Simulation summary

MnCoP4 [P2/m] by DFT (PBEsol) -> density 5.261 g/cm³, mean distance to the nearest neighbour 2.236 Å, lattice constant a 4.965 Å, lattice constant b 2.687 Å, lattice constant c 5.625 Å, β of the conventional cell 90.10 °
rocksalt AlP by DFT (PBE) -> volume 16.3 Å³/atom